crystal & symmetry & functional & calculated bandgap [eV] \\
\hline
Li2FeSiO4 & P2/c & r²SCAN+U & 3.22 \\